Computed values

Task: estimate the PBE+D3 result for SnGe (space group Pmma, no. 51) (strained +2.25% in shear between [100] and [010]).
Answer: lowest optical phonon at the zone centre (negative if imaginary) 48.16 cm⁻¹

Task: estimate the DFT (PBE) result for InAl5Sb6 (space group P31m, no. 157).
Answer: lowest optical phonon at the zone centre (negative if imaginary) 43.17 cm⁻¹

Task: estimate the MACE-MPA-0 (machine-learned potential) result for CuAu-ordered Ga2AsSb (space group P-4m2, no. 115) (+2.4% (001) biaxial strain, out-of-plane dimension fixed).
Answer: lowest optical phonon at the zone centre (negative if imaginary) 68.53 cm⁻¹

Task: estimate the SevenNet-l3i5 (machine-learned potential) result for SnGe3Si8 (space group P3m1, no. 156).
Answer: lowest optical phonon at the zone centre (negative if imaginary) 46.80 cm⁻¹

Q: What does DFT (PBEsol) give for hcp elemental gadolinium (space group P63/mmc, no. 194)?
A: The lowest optical phonon at the zone centre (negative if imaginary) is 58.32 cm⁻¹.

Task: estimate the SevenNet-l3i5 (machine-learned potential) result for Pd2Ni6GeSi3 (space group Pm, no. 6).
Answer: lowest optical phonon at the zone centre (negative if imaginary) 73.64 cm⁻¹

Q: What does PET-OMat-S (machine-learned potential) give for Fe3CoB4 (space group Pm, no. 6)?
A: The lowest optical phonon at the zone centre (negative if imaginary) is 195.7 cm⁻¹.

Task: estimate the PET-OMat-S (machine-learned potential) result for europium dihydride (space group Fm-3m, no. 225).
Answer: lowest optical phonon at the zone centre (negative if imaginary) 670.3 cm⁻¹

Q: What does DFT-LDA give for ScAl3C3 (space group P63/mmc, no. 194)?
A: The lowest optical phonon at the zone centre (negative if imaginary) is 55.13 cm⁻¹.

Q: What does PET-OMat-S (machine-learned potential) give for In2NAs (space group R3m, no. 160) (-3% (0001) biaxial strain, out-of-plane dimension fixed)?
A: The lowest optical phonon at the zone centre (negative if imaginary) is 49.11 cm⁻¹.

Task: estimate the MACE-MPA-0 (machine-learned potential) result for Na3H6AsO7 (space group R3, no. 146).
Answer: lowest optical phonon at the zone centre (negative if imaginary) 112.4 cm⁻¹

Q: What does DFT (PBE) give for lanthanum orthotantalate (space group P-4m2, no. 115)?
A: The lowest optical phonon at the zone centre (negative if imaginary) is -217.1 cm⁻¹.

Task: estimate the MACE-MPA-0 (machine-learned potential) result for Cd2Sn3O8 (space group C2/m, no. 12).
Answer: lowest optical phonon at the zone centre (negative if imaginary) 88.00 cm⁻¹

Q: What does CHGNet 0.3.0+D3(BJ) (machine-learned potential) give for Ca2ScAsO6 (space group I4/m)?
A: The lowest optical phonon at the zone centre (negative if imaginary) is -64.04 cm⁻¹.

Q: What does PET-OMAD-S (machine-learned potential) give for Si5C4Ge (space group R3m)?
A: The lowest optical phonon at the zone centre (negative if imaginary) is 24.39 cm⁻¹.

Task: estimate the SevenNet-0 (machine-learned potential) result for Cd2AsBr (space group P3m1, no. 156).
Answer: lowest optical phonon at the zone centre (negative if imaginary) 34.30 cm⁻¹

Task: estimate the PET-OMAD-S (machine-learned potential) result for LaIn3Si2 (space group P6/mmm, no. 191).
Answer: lowest optical phonon at the zone centre (negative if imaginary) -36.76 cm⁻¹

Q: What does PET-MAD-S 1.6 (machine-learned potential) give for tungsten mononitride (space group P-6m2, no. 187) (fixed TaN cell)?
A: The lowest optical phonon at the zone centre (negative if imaginary) is 326.3 cm⁻¹.

In the lab, KLiSO4 (P63) shows a refractive index of 1.4697 (single crystal, at 656 nm, in the basal plane) and a size of the birefringence of 0.0006 (II, at 546.1 nm).
Q: What does DFT (PBE) give for lithium potassium sulphate (space group P63, no. 173)?
A: The lowest optical phonon at the zone centre (negative if imaginary) is 44.62 cm⁻¹, the mean electronic relative permittivity is 2.217, the long-wavelength refractive index (mean over directions) is 1.489 and the birefringence (extraordinary less ordinary index) is 0.001.

Q: What does PET-MAD-S 1.6 (machine-learned potential) give for InAlP2 (space group P-4m2) (+0.8% biaxial strain in the (001) plane)?
A: The lowest optical phonon at the zone centre (negative if imaginary) is 105.5 cm⁻¹.

Task: estimate the PET-MAD-S 1.6 (machine-learned potential) result for In5Sb4As (space group R3m, no. 160).
Answer: lowest optical phonon at the zone centre (negative if imaginary) 26.99 cm⁻¹

Task: estimate the Stillinger-Weber (force field) result for Cd2SeS (space group P-4m2, no. 115) (+1.5% (001) biaxial strain, out-of-plane dimension fixed).
Answer: lowest optical phonon at the zone centre (negative if imaginary) 116.3 cm⁻¹

Task: estimate the PET-MAD-S 1.6 (machine-learned potential) result for Cs2GeCl6 (space group Fm-3m) (-0.75% biaxial strain in the (001) plane).
Answer: lowest optical phonon at the zone centre (negative if imaginary) 68.43 cm⁻¹

Q: What does MS2 give for tetragonal rutile tin(IV) oxide?
A: The lowest optical phonon at the zone centre (negative if imaginary) is 109.6 cm⁻¹.